DFT results

compound & system & method & remark & result \\
\hline
the gas-phase reaction BCl2(dmp) → BCl2 + dmp & dmp: 3-dimethylaminopropyl & ωB97M(2)//PBE0-D3(BJ) & not checked against measurements & bond dissociation enthalpy at 298 K 542.8 kJ/mol \\
the gas-phase reaction SeMeCl → SeCl + Me & - & PBE0-D3(BJ) & - & bond dissociation enthalpy at 298 K 255.8 kJ/mol; reaction entropy at 298 K and 1 bar 137 J/(mol K) \\
gas-phase reaction Ni(CO)3(PF3) → Ni(CO)3 + PF3 & - & CCSD(T)//PBE0-D3(BJ) & the program warned about an electronic state & bond dissociation enthalpy at 298 K 126.8 kJ/mol \\
gas-phase reaction TaCl4(NSi2H6) → TaCl4 + NSi2H6 & NSi2H6: disilylamido & r2SCAN-D4//PBE0-D3(BJ) & not checked against measurements & bond dissociation enthalpy at 298 K 356.3 kJ/mol \\